formula, symmetry, method, cell volume per atom [Å³/atom]
AgSc8In7F48, R-3, r2SCAN, 15.0
Tb5Zn4Tl, R-3m, r2SCAN, 23.6
In2TeS2, R3m, r²SCAN+rVV10, 27.2
Ti₄ON, "I4₁md, tetragonal", r2SCAN, 12.2
barium orthogermanate, "Pnma, orthorhombic", r2SCAN, 16.9
Hf₂Nb₂C₃, "R-3m, rhombohedral", r2SCAN, 13.2
Mg₂₄Ni₇FeO₃₂, "Pm-3m, cubic", r²SCAN+U, 9.3
ZnNi₄O₅, "C2/m, monoclinic", r2SCAN, 9.2